Computed values

GGA-PBEsol gives Y3Sc2Al5B20 [Cmmm] an average linear CTE at 300 K from full quasi-harmonic PBEsol calculations of 7.5 ppm/K and a proportion of the positive thermal expansion contribution cancelled by negative-Grüneisen phonons at 300 K in PBEsol of 0.0 %.

PBEsol, fully quasi-harmonic predicts that Sc4Pt7Ga6 [Im-3m] has an average linear CTE at 300 K from full quasi-harmonic PBEsol calculations of 10.9 ppm/K.

PBEsol, fully quasi-harmonic predicts that Al$_{4}$CO$_{4}$ [No. 9] has an average linear CTE at 300 K from full quasi-harmonic PBEsol calculations of 2.5 ppm/K.